Computed values

compound, space group, system, functional, electron affinity χ [eV]
(21-34)-oriented rhombohedral LuBi3O6 surface, R-3, "terminated by O over O and Bi2O, from the bulk band edges", r2SCAN, 1.95
Ba4HfRu3O12, R-3m, "(0001) surface, ending in Ru over Ba, from the bulk band edges", HSE06, 3.19
(101)-oriented tetragonal AgCuCdSiTe4 surface, I-4, "terminated by half a plane of Cd over Te, from the bulk band edges", HSE06, 4.19
KCdCl3, Pnma, "(100) surface, ending in Cl over K, from the bulk band edges", r2SCAN+rVV10, 3.33